First-principles data

one Kr atom on free-standing monolayer h-BN with a 16-atom hole (four rings, fused as in pyrene) whose 10 rim atoms each carry one H, relaxed defect with distinct sides, one designated upper / RPBE-D3(0) on r2SCAN+rVV10 geometries (remark: r2SCAN+rVV10 missed its lab check on the few such cases measured) / adsorption energy (in its physisorption well on the way in from above, negative if bound) -0.150 eV